Simulation summary

Calculations on NbZnIn2 [P4/mmm] with MACE-MPA-0 (machine-learned potential) yield an incompressibility of 102 GPa. With evGW0@r2SCAN, we obtain for H2AlCl5 [P1] a calculated band gap of 9.20 eV.